DFT results

According to r2SCAN meta-GGA, Rb$_{3}$Bi$_{2}$(PO$_{4}$)$_{3}$ (C2/c) has a volume per atom of 16.4 Å³/atom. At the r2SCAN meta-GGA level, YZrRe$_{3}$Os (R3m) shows a volume per atom of 17.8 Å³/atom. At the r2SCAN meta-GGA level, Fe$_{5}$SiN$_{6}$ (C2) shows a volume per atom of 10.7 Å³/atom. At the r2SCAN meta-GGA level, CoTcN$_{2}$ (P-6m2) shows a volume per atom of 10.4 Å³/atom.